First-principles data

We ran DFT-HSE06 on the (110) surface plane of monoclinic In$_2$PdSc (No. 12) (11.2 Å thick film) and found that its DOS within ~0.2 eV of E$_F$ is 0.548 states/eV per atom.
When the (10-10) surface plane of trigonal BaLa$_2$Se$_3$ (No. 164) (15.0 Å thick film) is calculated with AM05, the DOS within ~0.2 eV of E$_F$ is 0.631 states/eV per atom.
When the (110) surface plane of tetragonal Ag$_2$Cu$_7$ (No. 139) (7.7 Å thick film) is calculated with DFT (LDA), the DOS within ~0.2 eV of E$_F$ is 0.312 states/eV per atom.
When the (100) surface plane of monoclinic In$_3$Mg$_8$ (No. 12) (9.6 Å thick film) is calculated with DFT-PBEsol (remark: doubtful), the DOS within ~0.2 eV of E$_F$ is 0.565 states/eV per atom.
We ran DFT-PBEsol on the (101) surface plane of tetragonal AsBaSc (No. 129) (4.0 Å thick film) and found that its DOS within ~0.2 eV of E$_F$ is 1.632 states/eV per atom.
When the (10-10) surface of Y2RuIn3 (P63/mmc) (15.0 Å film) is calculated with DFT (LDA), the DOS within ~0.2 eV of E$_F$ is 0.748 states/eV per atom.
When TiCrN (P4/nmm) is calculated with DFT (LDA), the DOS within ~0.2 eV of E$_F$ is 0.603 states/eV per atom.
When the (010) surface plane of monoclinic Pd$_5$Se$_4$ (No. 14) (9.2 Å thick film) is calculated with DFT-r2SCAN, the DOS within ~0.2 eV of E$_F$ is 0.478 states/eV per atom.
When tetragonal Ir$_4$Mn (No. 87) is calculated with DFT-PBEsol (remark: not the ground state), the DOS within ~0.2 eV of E$_F$ is 1.017 states/eV per atom, the near-E$_F$ spin polarization is 10.85 % and the largest local spin magnetic moment μ$_{spin}$ is 2.086 Bohr magnetons.
When the (11-20) surface plane of trigonal Co$_4$NiPd (No. 156) (7.6 Å thick film) is calculated with SOGGA, the DOS within ~0.2 eV of E$_F$ is 1.093 states/eV per atom, the near-E$_F$ spin polarization is -73.86 % and the largest local spin magnetic moment μ$_{spin}$ is 1.948 Bohr magnetons.
We ran WC on monoclinic S$_2$Se$_2$Y$_3$ (No. 12) and found that its DOS within ~0.2 eV of E$_F$ is 0.254 states/eV per atom.
We ran TASK on Fe3Pt2Ni (C2/m) and found that its DOS within ~0.2 eV of E$_F$ is 0.601 states/eV per atom, its near-E$_F$ spin polarization is -50.50 % and its largest local spin magnetic moment μ$_{spin}$ is 3.263 Bohr magnetons.
When the (110) surface plane of monoclinic Mo$_3$Ta$_4$W$_4$ (No. 12) (8.9 Å thick film) is calculated with r2SCAN+rVV10, the DOS within ~0.2 eV of E$_F$ is 0.726 states/eV per atom.
When the (110) surface plane of tetragonal RuTa$_5$ (No. 123) (6.8 Å thick film) is calculated with MS-PBEl, the DOS within ~0.2 eV of E$_F$ is 1.255 states/eV per atom.
When the (001) surface plane of orthorhombic GeNbPt (No. 62) (3.7 Å thick film) is calculated with DFT-r2SCAN, the DOS within ~0.2 eV of E$_F$ is 0.735 states/eV per atom.
We ran N12 on the (100) surface of FeSb2O6 (P42/mnm) (4.7 Å film) and found that its DOS within ~0.2 eV of E$_F$ is 0.205 states/eV per atom, its near-E$_F$ spin polarization is -62.03 % and its largest local spin magnetic moment μ$_{spin}$ is 3.539 Bohr magnetons.
When the (11-20) surface plane of rhombohedral Ag$_2$Cu$_5$ (No. 166) (5.3 Å thick film) is calculated with DFT-HSE06, the DOS within ~0.2 eV of E$_F$ is 0.268 states/eV per atom.
We ran DFT-r2SCAN on the (100) surface plane of triclinic BaCu$_8$P$_4$ (No. 2) (5.0 Å thick film) and found that its DOS within ~0.2 eV of E$_F$ is 0.526 states/eV per atom.
When the (0001) surface plane of trigonal AlSiTa (No. 153) (9.0 Å thick film) is calculated with DFT-r2SCAN, the DOS within ~0.2 eV of E$_F$ is 0.562 states/eV per atom.
When the (101) surface of Mg2TiAu3 (P4/mmm) (12.1 Å film) is calculated with DFT-r2SCAN, the DOS within ~0.2 eV of E$_F$ is 0.530 states/eV per atom, the near-E$_F$ spin polarization is 16.95 % and the largest local spin magnetic moment μ$_{spin}$ is 1.057 Bohr magnetons.
We ran HISS+SOC on the (010) surface of Y5TiN6 (C2/m) (10.1 Å film) and found that its DOS within ~0.2 eV of E$_F$ is 0.229 states/eV per atom.
When the (100) surface plane of tetragonal ordered Sr$_{0.5}$Ca$_{0.5}$Si$_2$ (No. 119) (6.5 Å thick film) is calculated with DFT (LDA), the DOS within ~0.2 eV of E$_F$ is 0.425 states/eV per atom.
When tetragonal B$_2$CCo$_2$Gd (No. 139) is calculated with DFT-r2SCAN, the DOS within ~0.2 eV of E$_F$ is 0.676 states/eV per atom, the near-E$_F$ spin polarization is -31.13 % and the largest local spin magnetic moment μ$_{spin}$ is 6.759 Bohr magnetons.
When the (100) surface plane of tetragonal ordered Zr$_{0.75}$Ti$_{0.25}$N (No. 139) (4.5 Å thick film) is calculated with DFT-r2SCAN (remark: doubtful), the DOS within ~0.2 eV of E$_F$ is 0.496 states/eV per atom.